single Ti atom adsorbed on Ag(111) at a biaxial strain of −3% by r2SCAN+rVV10 -> nearest-neighbour distance to Ag at the preferred adsorption site 2.73 Å, height above the topmost atom of the clean surface at the most stable adsorption site 2.12 Å, Bader charge at the most stable site 0.83 e, adatom local spin magnetic moment, magnitude, by Hirshfeld analysis at the energetically most favourable site 2.46 Bohr magnetons, hcp-hollow energy minus fcc-hollow energy -0.002 eV